the Ta(CH₃)₃Cl₂···H pre-reaction complex for gas-phase abstraction leading to Ta(CH₂)(CH₃)₂Cl₂ + H₂ (doublet) was studied in ωB97X-D3(BJ), where its C-H bond length (bond that breaks during the reaction) equals 1.10 Å, its C–H Mayer BO (bond cleaved in the reaction) equals 0.93, its interatomic distance for the H-H bond made in the reaction equals 3.25 Å and its bond order (Mayer) of the H-H bond created by the reaction equals 0.00.
Within ωB97X-D3(BJ), the reactant complex of the gas-phase abstraction Ni(EtCp)2 + OH → Ni(cyclo[C(CH2CH2)CHCHCHCH])(EtCp) + H2O (doublet) is found to have a C-H bond length (bond that breaks during the reaction) of 1.10 Å, a C–H Mayer BO (bond cleaved in the reaction) of 0.97, an O-H bond distance (bond that forms during the reaction) of 2.71 Å and a bond order (Mayer) of the O–H bond formed on going from reactants to products of 0.00.
the gas-phase abstraction Rh(C2H4)2(acac) + NH2 → Rh(CH3C(O)CHC(CH2)O)(C2H4)2 + NH3 (acac: acetylacetonate) was studied in ωB97X-D3(BJ), where its length of the reacting C–H bond in the first reactant equals 1.10 Å, its BO_Mayer(C–H) of the reacting bond in reactant 1 equals 0.96, its Rh partial charge in the first reactant (Hirshfeld scheme) equals 0.36 e and its C Hirshfeld charge (reaction site, first reactant) equals -0.12 e.
Within ωB97X-D3(BJ), a gas-phase oxidative-addition intermediate (reactants Ru(CH₂CHCHCH₂)(CO)₂ + CH₄, product RuH(CH₂CHCHCH₂)(CH₃)(CO)₂) (singlet, with both the old and the new bonds) is found to have a C-H bond length (bond that breaks during the reaction) of 1.12 Å, a C–H Mayer BO (bond cleaved in the reaction) of 0.87, a Ru-C bond distance (bond that forms during the reaction) of 2.70 Å, a bond order (Mayer) of the Ru–C bond formed on going from reactants to products of 0.18, a Ru-H bond distance (bond that forms during the reaction) of 2.04 Å and a bond order (Mayer) of the Ru–H bond formed on going from reactants to products of 0.13.
the abstraction reaction W(CH₃)₆ + Cl → W(CH₂)(CH₃)₅ + HCl in the gas phase was studied in ωB97X-D3(BJ), where its length of the reacting C–H bond in the first reactant equals 1.10 Å, its BO_Mayer(C–H) of the reacting bond in reactant 1 equals 0.94, its W partial charge in the first reactant (Hirshfeld scheme) equals 0.64 e and its C Hirshfeld charge (reaction site, first reactant) equals -0.24 e.
the transition state of the gas-phase abstraction Rh(Me-amd)(CO)2 + CH3 → Rh(CH3NC(CH3)NCH2)(CO)2 + CH4 (doublet path; Me-amd: N,N'-dimethylacetamidinate) was studied in ωB97X-D3(BJ), where its bond-breaking C···H distance equals 1.27 Å, its C–H Mayer BO (bond being broken) equals 0.61, its length of the forming C–H bond equals 1.46 Å and its Mayer bond index for the forming C-H bond equals 0.43.
Within ωB97X-D3(BJ), the prereactive complex in the gas-phase abstraction reaction of Nb(CH₃)₃Cl₂ with NH₂ forming Nb(CH₂)(CH₃)₂Cl₂ and NH₃ (doublet) is found to have a C-H bond length (bond that breaks during the reaction) of 1.10 Å, a C–H Mayer BO (bond cleaved in the reaction) of 0.94, a N-H bond distance (bond that forms during the reaction) of 2.66 Å and a bond order (Mayer) of the N–H bond formed on going from reactants to products of 0.00.
Within ωB97X-D3(BJ), the reactant complex of the gas-phase abstraction Rh(Me-amd)(CO)2 + Br → Rh(CH3NC(CH3)NCH2)(CO)2 + HBr (doublet; Me-amd: N,N'-dimethylacetamidinate) is found to have a C-H bond length (bond that breaks during the reaction) of 1.10 Å, a C–H Mayer BO (bond cleaved in the reaction) of 0.95, a Br-H bond distance (bond that forms during the reaction) of 3.19 Å and a bond order (Mayer) of the Br–H bond formed on going from reactants to products of 0.00.
Within ωB97X-D3(BJ), the gas-phase abstraction Ru(MeCp)2 + Cl → Ru(cyclo[C(CH2)CHCHCHCH])(MeCp) + HCl is found to have a length of the reacting C–H bond in the first reactant of 1.10 Å, a BO_Mayer(C–H) of the reacting bond in reactant 1 of 0.96, a Ru partial charge in the first reactant (Hirshfeld scheme) of 0.30 e and a C Hirshfeld charge (reaction site, first reactant) of -0.11 e.
Within ωB97X-D3(BJ), the reactant complex of the gas-phase abstraction Ti(CH3)2Cp2 + H → Ti(CH2)(CH3)Cp2 + H2 (doublet) is found to have a C-H bond length (bond that breaks during the reaction) of 1.10 Å, a C–H Mayer BO (bond cleaved in the reaction) of 0.93, an interatomic distance for the H-H bond made in the reaction of 3.06 Å and a bond order (Mayer) of the H-H bond created by the reaction of 0.00.
the transition state of the gas-phase abstraction Cu(Me-amd) + O → Cu(CH3NC(CH3)NCH2) + OH (triplet path; Me-amd: N,N'-dimethylacetamidinate) was studied in ωB97X-D3(BJ), where its bond-breaking C···H distance equals 1.31 Å, its C–H Mayer BO (bond being broken) equals 0.60, its length of the forming O–H bond equals 1.28 Å and its Mayer bond index for the forming O-H bond equals 0.41.
Within ωB97X-D3(BJ), the gas-phase abstraction Mo((CH3)3CN)2Cl2 + OH → Mo(CH3C(CH2)(CH3)N)((CH3)3CN)Cl2 + H2O is found to have a length of the reacting C–H bond in the first reactant of 1.10 Å, a BO_Mayer(C–H) of the reacting bond in reactant 1 of 0.97, a Mo partial charge in the first reactant (Hirshfeld scheme) of 0.70 e and a C Hirshfeld charge (reaction site, first reactant) of -0.11 e.
the gas-phase abstraction Si(CH3)3(N(CH3)2) + NH2 → Si(CH2)(CH3)2(N(CH3)2) + NH3 was studied in ωB97X-D3(BJ), where its length of the reacting C–H bond in the first reactant equals 1.10 Å, its BO_Mayer(C–H) of the reacting bond in reactant 1 equals 0.92 and its C Hirshfeld charge (reaction site, first reactant) equals -0.24 e.
Within ωB97X-D3(BJ), the transition state of the gas-phase abstraction Pt(MeCp)(CH3)3 + O → Pt(MeCp)(CH2)(CH3)2 + OH (triplet path) is found to have a bond-breaking C···H distance of 1.23 Å, a C–H Mayer BO (bond being broken) of 0.67, a length of the forming O–H bond of 1.32 Å and a Mayer bond index for the forming O-H bond of 0.38.
the Ta(CH₃)₃Cl₂···F pre-reaction complex for gas-phase abstraction leading to Ta(CH₂)(CH₃)₂Cl₂ + HF (doublet) was studied in ωB97X-D3(BJ), where its C-H bond length (bond that breaks during the reaction) equals 1.10 Å, its C–H Mayer BO (bond cleaved in the reaction) equals 0.94, its F-H bond distance (bond that forms during the reaction) equals 2.68 Å and its bond order (Mayer) of the F–H bond formed on going from reactants to products equals 0.00.
the gas-phase abstraction Ga(C2H5)3 + F → Ga(CH3CH)(C2H5)2 + HF was studied in ωB97X-D3(BJ), where its length of the reacting C–H bond in the first reactant equals 1.11 Å, its BO_Mayer(C–H) of the reacting bond in reactant 1 equals 0.92, its Ga partial charge in the first reactant (Hirshfeld scheme) equals 0.50 e and its C Hirshfeld charge (reaction site, first reactant) equals -0.23 e.
the product complex of the gas-phase abstraction Co(tmeda)Cl2 + O → Co(CH3N(CH2)CH2CH2N(CH3)CH3)Cl2 + OH (quartet; tmeda: tetramethylethylenediamine) was studied in ωB97X-D3(BJ), where its C-H bond length (bond that breaks during the reaction) equals 3.58 Å, its C–H Mayer BO (bond cleaved in the reaction) equals 0.00, its O-H bond distance (bond that forms during the reaction) equals 0.96 Å and its bond order (Mayer) of the O–H bond formed on going from reactants to products equals 0.98.
the prereactive complex in the gas-phase abstraction reaction of Al(C₂H₅)₃ with NH₂ forming Al(CH₃CH)(C₂H₅)₂ and NH₃ (doublet) was studied in ωB97X-D3(BJ), where its C-H bond length (bond that breaks during the reaction) equals 1.10 Å, its C–H Mayer BO (bond cleaved in the reaction) equals 0.93, its N-H bond distance (bond that forms during the reaction) equals 3.18 Å and its bond order (Mayer) of the N–H bond formed on going from reactants to products equals 0.00.